{"compound": "MgHfAs2", "space_group": "R-3m", "method": "DFT (r2SCAN)", "density of states within about 0.2 eV of the Fermi energy [states/eV per atom]": 0.144}
{"compound": "Cr4GeC2As", "space_group": "P-6m2", "system": "(11-20) surface, 7.3 Å film", "method": "DFT (r2SCAN)", "remark": "doubtful", "WF [eV]": 4.65}
{"compound": "NbW3Se5Te3", "space_group": "P3m1", "system": "substitutional N on the Se site (NSe) (site 3 of 5), 1 out of 15", "method": "rVV10", "density of states within about 0.4 eV of the Fermi energy [states/eV per atom]": 0.351}
{"compound": "WRhPt", "space_group": "I4mm", "system": "(100) facet, 6.9 Å thin film", "method": "DFT-LDA", "WF [eV]": 4.67}
{"compound": "ordered GeS0.5Te0.5", "space_group": "Pmc21", "system": "2D sheet, 2 monolayers", "method": "rSCAN", "remark": "doubtful", "CBM effective mass [m₀]": 0.51}
{"compound": "KInSe", "space_group": "Cmcm", "method": "MACE-MPA-0 (machine-learned potential)", "incompressibility [GPa]": 21}
{"compound": "CaYCu2Ga4", "space_group": "Amm2", "system": "(110) facet, 8.9 Å thin film", "method": "DFT (r2SCAN)", "WF [eV]": 3.29}
{"compound": "Cu3NbS3Se", "space_group": "R3m", "system": "substitutional P on the Se site (PSe), 1 out of 4", "method": "DFT (PBEsol)", "energy of substitution [eV]": 1.61}
{"compound": "YNbAsO", "space_group": "P4/nmm", "system": "(100) surface, 9.8 Å film", "method": "DFT-LDA", "remark": "doubtful: it includes the strain energy of another functional's geometry", "specific surface energy [J/m2]": 1.76}
{"compound": "SnSiGeSe6", "space_group": "C2", "method": "PET-MAD-S 1.6+D3(BJ) (machine-learned potential)", "formation enthalpy [eV per atom]": -0.37}
{"compound": "MnNiSe2", "space_group": "P-3m1", "method": "DFT (PBEsol)", "cell volume per atom [Å3/atom]": 15.8}
{"compound": "Sr2Cu4ZnSi3", "space_group": "C222", "system": "As substituting for Si (4-fold site), 1 in 9", "method": "HISS", "density of states within about 0.4 eV of the Fermi energy [states/eV per atom]": 0.316}
{"compound": "Pt2Pd8Sn", "space_group": "C2/m", "system": "(001) surface, 17.8 Å film", "method": "optB88-vdW", "density of states within about 0.2 eV of the Fermi energy [states/eV per atom]": 1.357}
{"compound": "ordered K0.4Li0.6I", "space_group": "C2/m", "system": "neutral Li vacancy defect (VLi) (6-fold site), periodic cell with 30 atoms", "method": "SOGGA", "remark": "doubtful: the moment doesn't fit the electron count, so bands are partly filled on this k-mesh", "total magnetization of the cell [μB]": 0.747, "maximum local spin moment [μB]": 0.068}
{"compound": "LaBi3", "space_group": "I4/mmm", "system": "(100) surface, 9.4 Å film", "method": "SevenNet-l3i5 (machine-learned potential)", "specific surface energy [J/m2]": 0.51}
{"compound": "RhTeS2", "space_group": "R-3m", "system": "(11-20) surface, 10.6 Å film", "method": "DFT (r2SCAN)", "mean nearest-neighbour (NN) spacing [Å]": 2.402, "extent of the slab's atomic coordinates along the surface normal [Å]": 8.797, "minimum atomic pair distance r_min [Å]": 2.242}